First-principles data

At the PBE level, Cs₄LiAlO₄ in I-4 shows a net magnetic moment of 0.00 μB/atom.
According to r²SCAN, KBi₂CuTe₄ in P2/m has a net magnetic moment of 0.00 μB/atom.